{"compound": "Ru(0001), with a full layer of H in fcc hollows", "system": "surface Ru atom (bonded to 2 H and 9 Ru, and to O of the adsorbate; level with the adsorbate-free surface's top heavy atom; one of 3 alike) beside reacted CF3COOH (turned into C2H2F3O2 (with H from the slab, on Ru)), coverage 0.99 per nm²", "method": "r2SCAN on r2SCAN+rVV10 geometries", "remark": "other products may be lower", "Ru Bader charge (ground state) [e]": 0.29, "Q_Bader of Ru (final state, incl. core-hole charge) [e]": -0.03}
{"compound": "clean RuAl(110)", "system": "surface Ru atom (bonded to H, 6 Al and 4 Ru, and to C of the adsorbate; 0.1 Å above the adsorbate-free surface's top heavy atom) beside reacted HCOOH (split into CHO2 (on Al and Ru) and H (on Ru)), coverage 1.00 per nm²", "method": "r2SCAN on r2SCAN+rVV10 geometries", "remark": "other products may be lower", "Ru Bader charge (ground state) [e]": -1.20, "Q_Bader of Ru (final state, incl. core-hole charge) [e]": -1.19}